r2SCAN on HSE06 geometries run on monoclinic hafnium oxide in P2_1/c, La–W complex (La_Hf–W_Hf), charge -1, spin 1, about C1 symmetry, nucleus: Hf with 7 O at 2.04 to 2.24 Å, 3.38 Å from the atom with the most spin (remark: hardly checked against measurements for such a metal; the isotropic part lacks core polarization) finished: isotropic hyperfine coupling constant of ¹⁷⁷Hf = 8.45 MHz, dipolar ¹⁷⁷Hf hyperfine coupling constant T (A∥ = a_iso + 2T) = 0.23 MHz